Calculated properties

orthorhombic Li1 Mg14 Zr1 in Amm2, neutral missing Mg atom (V_Mg) (site 1 of 7), 32-atom cell | PBEsol | density of states within about 0.4 eV of the Fermi level: 0.496 states/eV per atom